Simulation summary

Cd3Zn2STe4 in Cm, -1.2% biaxial strain in the (010) plane by hybrid DFT (HSE06) -> average volume per atom 30.1 A^3/atom